Simulation summary

* Ta (Im-3m), (110) facet, t_film = 4.6 Å: LDA (remark: doubtful: it includes the strain energy of another functional's geometry) E_surf 2.8 J m-2 [observed: Ta (bcc, Im-3m): mean surface energy = 2.8 J/m²]
* β-Ge3N4 (P63/m), (0001) surface, 4.6 Å film: PET-OMAD-S (machine-learned potential) E_surf 2.2 J m-2
* Hf3C2N (I4/mmm), (001) facet, t_film = 6.9 Å: AM05 E_surf 2.1 J m-2
* CdIn2Se4 (I-42m), (101) surface, 5.3 Å film: PET-MAD-S 1.6 (machine-learned potential) E_surf 0.5 J m-2
* NbP (I41md), (110) facet, t_film = 4.7 Å: PBEsol E_surf 2.3 J m-2
* W2MoGe2Si4 (Fmm2), (100) surface, 4.6 Å film: PET-OMAD-S (machine-learned potential) E_surf 2.0 J m-2
* chalcopyrite MgSiP2, (110) facet, t_film = 12.2 Å: r²SCAN E_surf 0.9 J m-2
* AlCo3Fe2 (P4/mmm), (110) facet, t_film = 4.0 Å: PET-OMat-S (machine-learned potential) E_surf 2.2 J m-2